DFT results

compound & symmetry & method & result & experimental value \\
\hline
tetragonal ordered Y$_{3}$CdAl$_{0.5}$In$_{1.5}$ & I4mm & PET-MAD-S 1.6 (machine-learned potential) & elastic constant C44 44.92 GPa; Poisson's ratio (Hill average) 0.316; longitudinal speed of sound in a polycrystal 3.873 km/s; transverse speed of sound in a polycrystal 2.009 km/s; elastic Debye temperature 226.5 K & - \\
rhombohedral Sr$_{2}$MgAg & R3m & PET-OMat-S (machine-learned potential) & elastic constant C44 7.26 GPa; Poisson's ratio (Hill average) 0.326; longitudinal speed of sound in a polycrystal 2.842 km/s; transverse speed of sound in a polycrystal 1.444 km/s; elastic Debye temperature 142.2 K & - \\
hexagonal NbNi$_{6}$Al & P-6m2 & SevenNet-l3i5 (machine-learned potential) & elastic constant C44 45.88 GPa; Poisson's ratio (Hill average) 0.377; longitudinal speed of sound in a polycrystal 6.001 km/s; transverse speed of sound in a polycrystal 2.667 km/s; elastic Debye temperature 393.2 K & - \\
rhombohedral Nb$_{2}$Mn$_{3}$Ge & R-3m & MACE-MPA-0 (machine-learned potential) & elastic constant C44 55.44 GPa; Poisson's ratio (Hill average) 0.331; longitudinal speed of sound in a polycrystal 5.479 km/s; transverse speed of sound in a polycrystal 2.752 km/s; elastic Debye temperature 384.0 K & - \\
trigonal TiTa$_{2}$V$_{3}$C$_{3}$ & P3m1 & PET-OMat-S (machine-learned potential) & elastic constant C44 55.89 GPa; Poisson's ratio (Hill average) 0.327; longitudinal speed of sound in a polycrystal 5.901 km/s; transverse speed of sound in a polycrystal 2.990 km/s; elastic Debye temperature 432.1 K & - \\
rhombohedral Ba$_{2}$BN$_{2}$H & R-3m & PET-MAD-S 1.6 (machine-learned potential) & elastic constant C44 5.20 GPa; Poisson's ratio (Hill average) 0.357; longitudinal speed of sound in a polycrystal 3.345 km/s; transverse speed of sound in a polycrystal 1.577 km/s; elastic Debye temperature 189.5 K & - \\
rhombohedral CdIn$_{4}$P$_{4}$Se & R3m & MACE-MPA-0 (machine-learned potential) & elastic constant C44 19.15 GPa; Poisson's ratio (Hill average) 0.329; longitudinal speed of sound in a polycrystal 4.431 km/s; transverse speed of sound in a polycrystal 2.238 km/s; elastic Debye temperature 248.4 K & - \\
tetragonal AlZr$_{2}$Au$_{3}$ & P4/mmm & PET-OMAD-S (machine-learned potential) & elastic constant C44 67.00 GPa; Poisson's ratio (Hill average) 0.388 & - \\
rhombohedral ordered Cd$_{0.8}$Zn$_{0.2}$Se$_{0.4}$Te$_{0.6}$ & R3m & PET-OMat-S (machine-learned potential) & elastic constant C44 13.35 GPa; Poisson's ratio (Hill average) 0.331; longitudinal speed of sound in a polycrystal 3.262 km/s; transverse speed of sound in a polycrystal 1.640 km/s; elastic Debye temperature 171.7 K & - \\
trigonal Mg$_{2}$BeP$_{2}$ & P3m1 & DFT (PBEsol) & elastic constant C44 19.40 GPa; Poisson's ratio (Hill average) 0.327; longitudinal speed of sound in a polycrystal 6.731 km/s; transverse speed of sound in a polycrystal 3.413 km/s; elastic Debye temperature 439.0 K & - \\
rhombohedral ordered Si$_{0.1}$Ge$_{0.9}$ & R3m & MACE-MPA-0 (machine-learned potential) & elastic constant C44 38.16 GPa; Poisson's ratio (Hill average) 0.258; Vickers hardness (empirical estimate) 6.523 GPa; longitudinal speed of sound in a polycrystal 5.190 km/s; transverse speed of sound in a polycrystal 2.965 km/s; elastic Debye temperature 344.7 K & - \\
rhombohedral ScAlO$_{3}$ & R32 & PET-OMAD-S (machine-learned potential) & elastic constant C44 103.8 GPa; Poisson's ratio (Hill average) 0.284; longitudinal speed of sound in a polycrystal 9.324 km/s; transverse speed of sound in a polycrystal 5.123 km/s; elastic Debye temperature 788.1 K & ScAlO3 (perovskite, Pnma): longitudinal speed of sound = 10.08 km/s (isotropic aggregate), transverse speed of sound = 5.72 km/s (isotropic aggregate value) \\